BLYP predicts that hexagonal ZnTiO3 (+3% (0001) biaxial strain) (remark: doubtful) has an electron effective mass of 3.40 m₀.

r2SCAN predicts that YAu4Ag2 (I4/mmm) (+1% biaxial strain in the (001) plane) has a cell volume per atom of 20 Å3/atom.

r2SCAN predicts that Mg3Y3RhAgCu (P-6) has an enthalpy of formation of -0.4 eV/atom.

r2SCAN gives Mg4LaGe3 (P4/mmm) a cell volume per atom of 22 Å3/atom.

r2SCAN predicts that Ga2Al4P5As (P3m1) (-3% (0001) biaxial strain) has a strong-absorption onset (α = 10 μm⁻¹) of 3.431 eV, an optical reflectivity at a wavelength of 589 nm of 26.89 %, a n at 589 nm of 3.154, an optical constant k at λ = 589 nm of 0.000, a n at 193 nm of 1.788 and an optical constant k at λ = 193 nm of 3.036.

PBEsol predicts that IrPd5Si3 (I-4m2) has a calculated E_gap of 0.0 eV.

MS-B86bl gives C4HN5 (P2_1/c) ((010) plane strained biaxially by +2.4%, remaining dimensions unchanged) a calculated E_gap of 4.4 eV.

r2SCAN gives Ag4CuNiSn2 (Pm) (uniaxially strained by -0.5% along [100]) a cell volume per atom of 17 Å3/atom.

r2SCAN+D3(BJ) predicts that Cu2SiSe3 (Cc) ((010) plane strained biaxially by -2.4%, remaining dimensions unchanged) has a calculated minimum direct band gap of 0.948 eV.

HSE06+D3(BJ) gives C6H4ClN3 (P-1) (at 0.5 GPa) a calculated minimum direct band gap of 3.709 eV and a hole effective mass mh* harmonically averaged over directions of 3.770 m₀.

r2SCAN+rVV10+SOC gives C4Cl3CoO4Ge (R3) a cell volume per atom of 19 Å3/atom.

PET-OMat-S (machine-learned potential) predicts that RhCuAl2 (P4/mmm) has a cell volume per atom of 13 Å3/atom.